DFT results

Calculations on a substitutional Al impurity at the Zn site in TiZnSiO5 [#9] (1 of 4 replaced) with PBEsol+DMFT yield a long-time d-shell moment in the paramagnet (maximum over sites) of 0.960 Bohr magnetons and a max. instantaneous d moment of 1.368 Bohr magnetons.
With revTPSS, we obtain for CaSrNCl(11-20) surface [#160] (d_slab = 7.5 Å) (remark: doubtful: it includes the strain energy of another functional's geometry) a surface formation energy of 0.84 J m⁻².
With HSE06, we obtain for AlRu2P(100) surface [#63] (d_slab = 6.1 Å) a calculated band gap Eg of 0.00 eV.
With PBEsol, we obtain for HfZrAsP [P-6m2] a min. optical phonon freq. at Γ (imag. as negative) of 90.26 cm-1.
Calculations on a neutral Si-on-Fe antisite defect (14-fold site) in Al2Fe5Si [#69] (32-atom simulation cell, with respect to the elemental phases) with LDA (remark: doubtful: it includes the strain energy of another functional's geometry) yield a formation enthalpy of 1.42 eV.
Calculations on CuPdSrGe2(100) surface [#119] (d_slab = 4.3 Å) with PBEsol yield a N(E) within ~0.2 eV of EF of 0.495 states/eV per atom.
With r2SCAN+SOC, we obtain for Pt2Ru(001) surface [#139] (d_slab = 17.5 Å) a N(E) within ~0.2 eV of EF of 1.248 states/eV per atom.
With r²SCAN, we obtain for a substitutional Si impurity at the Sn site in Sn2Pd9Pt [#123] (1 of 8 replaced) a ΔE_sub of 0.38 eV.
Calculations on Co2Na5S4Br [#44] with PBEsol yield a maximum atom-resolved spin moment of 1.733 Bohr magnetons.
Calculations on NiFeHf4As2 [#6] with r²SCAN yield a N(E) within ~0.4 eV of EF of 0.624 states/eV per atom.
With PBEsol, we obtain for Sn substituting for Si in Sc3SiTe2 [C2/m] (1 in 6) a N(E) within ~0.4 eV of EF of 0.398 states/eV per atom.
With r2SCAN+D3(BJ), we obtain for PtS2O8 [#12] an a-axis lattice constant of 9.599 Å, a unit-cell edge length b of 6.705 Å and a lattice constant c of 4.546 Å.
Calculations on the (0001) surface of Pt3In [P63/mmc] (9.2 Å film) with WC (remark: doubtful: it includes the strain energy of another functional's geometry) yield a surface formation energy of 1.62 J m⁻².
Calculations on Cu8AgPt3(001) surface [#12] (d_slab = 19.2 Å) with r²SCAN (remark: doubtful: the cells may differ in a second way, such as a distortion that only some of them made, so their differences needn't come from the stated change) yield a geometric slab thickness excluding atomic radii of 17.49 Å and a minimum nearest-neighbour distance of 2.508 Å.
Calculations on the (110) surface of ScHfRhCo [F-43m] (11.2 Å film) with PBEsol yield a N(E) within ~0.2 eV of EF of 0.587 states/eV per atom and a maximum atom-resolved spin moment of 0.000 Bohr magnetons.
With HSE06, we obtain for a substitutional Pb impurity at the Al site in AlRh5 [#65] (1 of 6 replaced) a ΔE_sub of 2.36 eV.
With PBEsol, we obtain for TaNb2Mo3 [P4/mmm] a N(E) within ~0.4 eV of EF of 0.705 states/eV per atom.
Calculations on MnWTa2 [#123] with PBEsol yield a cell volume per atom of 15.3 A^3/atom.
Calculations on the (11-20) surface of Rb2NaMnH6 [P-3m1] (5.9 Å film) with HISS (remark: doubtful: the result may have an error that comes from the set-up or the analysis) yield a maximum atom-resolved spin moment of 1.755 Bohr magnetons.
Calculations on the (101) surface of CoCuSn4 [P4/mmm] (14.4 Å film) with HSE06 yield a N(E) within ~0.2 eV of EF of 0.331 states/eV per atom.
Calculations on a substitutional Sr impurity at the Ca site in Ti2CaO4 [#63] (1 of 6 replaced) with HISS yield a N(E) within ~0.4 eV of EF of 0.061 states/eV per atom.
With HISS+SOC, we obtain for CdPb2SeTe2(010) surface [#44] (d_slab = 9.3 Å) a calculated Eg (direct) of 0.830 eV.
Calculations on a neutral Fe-on-Sb antisite defect in CoFeTi2Sb2 [#115] (24-atom simulation cell, with respect to the elemental phases) with PBEsol yield a formation enthalpy of 2.39 eV.
With r²SCAN, we obtain for a substitutional Cd impurity at the Pd site in PdIr2Y3 [#12] (1 of 4 replaced) an a-axis lattice constant of 4.939 Å, a unit-cell edge length b of 14.81 Å, a lattice constant c of 3.389 Å, an average distance from the dopant site to its 14 nearest neighbors of 3.218 Å and a ΔV/V (per-atom volumes) of 1.451 %.